Calculated properties

HSE06 run on GeLi3S8Sc3 (R-3m) finished: theoretical energy band gap = 1.00 eV
r²SCAN run on Rh2SbTe3 (Pm), Sb-121 Mossbauer data finished: Sb IS vs. InSb = -0.81 mm/s, antimony nuclear quadrupole coupling e²Qq = -12.59 mm/s, principal component of the electric field gradient at the antimony site = 28.7 ×10²¹ V/m², Sb-site field-gradient asymmetry parameter = 0.15
r2SCAN+rVV10 run on Ba2CaO2I2 (I4/mmm) finished: energy above the hull (EAH) = 70 meV atom⁻¹, cohesion energy = 4.84 eV per atom, density ρ = 5.32 g/cm³, ΔEf with SOC = -2.649 eV per atom
r²SCAN run on BiCd2HfO6 (R3) finished: average Bi Bader charge = 2.22 e, average Cd Bader charge = 1.31 e, average Hf Bader charge = 2.71 e, average O Bader charge = -1.26 e